Simulation summary

Calculations on Pd3Ag2Sn [Cmmm, No. 65] with optB88-vdW yield a ΔE_f of -0.25 eV/atom.

With MS1, we obtain for HfSi6C3Ge4 [Cm] (remark: doubtful: it includes the strain energy of another functional's geometry) a ΔE_f of 0.12 eV/atom.

Calculations on RuRhNiCu [Cmm2, No. 35] with r2SCAN-L (remark: doubtful: it includes the strain energy of another functional's geometry) yield a ΔE_f of 0.28 eV/atom.

With rVV10, we obtain for CClN [R3m, No. 160] a ΔE_f of 0.22 eV/atom.

Calculations on LaCrSi [P4/nmm, No. 129] with BLYP (remark: doubtful: it includes the strain energy of another functional's geometry) yield a ΔE_f of -0.23 eV/atom.

Calculations on Sc2Ge2O7 [C2/c, No. 15] with MACE-MPA-0 (machine-learned potential) yield a ΔE_f of -2.71 eV/atom.

With MS0, we obtain for ZrNi3Ge2Si2 [Pm, No. 6] (remark: doubtful: it includes the strain energy of another functional's geometry) a ΔE_f of -0.30 eV/atom.

With PET-OMAD-S (machine-learned potential), we obtain for Mg2Si3 [Pnnm] a ΔE_f of 0.20 eV/atom.

Calculations on La2PdHgSb2O2 [P-4m2, No. 115] with MACE-MPA-0 (machine-learned potential) yield a ΔE_f of -1.78 eV/atom.

With mBEEF, we obtain for CrWNi10 [Cm, No. 8] (remark: doubtful: it includes the strain energy of another functional's geometry) a ΔE_f of 0.06 eV/atom.

Calculations on RaSr2Hg6As6 [P-31m, No. 162] with SCAN (remark: doubtful: it includes the strain energy of another functional's geometry) yield a ΔE_f of -0.48 eV/atom.

With PBEsol, we obtain for Y2Au2In [P4/mbm, No. 127] a ΔE_f of -0.85 eV/atom.

Calculations on Sc2C2N4O [C2/c, No. 15] with r2SCAN yield a ΔE_f of -1.33 eV/atom.

With RPA@r2SCAN, we obtain for HfTa2S2Se4 [P3m1, No. 156] a ΔE_f of -1.12 eV/atom.

Calculations on TaGe2 [P6222, No. 180] with SCAN yield a ΔE_f of -0.24 eV/atom.

Calculations on YInTa2O8 [P2, No. 3] with r2SCAN yield a ΔE_f of -3.11 eV/atom.